## [Zr(C2O4)2(OH)(H2O)3]- in aqueous media, dodecahedral, singlet, ligand bound by 4 carboxyl O; ligand, in any protonation state: oxalate
ωB97M-V/SMD//B3LYP-D4 with no outer waters results
WBI_min(Zr–O_carboxyl): 0.42
max WBI(Zr–O_carboxyl): 0.48
Zr-OH bond order (Wiberg): 0.85
smallest Zr–O(water) Wiberg bond index (WBI): 0.27
highest Wiberg bond index (WBI) between Zr and a coordinated water molecule: 0.32